When LaPS (Pnma) is calculated with HSE06 hybrid DFT, the computed band gap is 0.00 eV.
When KCa12Si4O18(SO4)2F (R-3m) is calculated with HSE06 hybrid DFT, the computed band gap is 6.01 eV.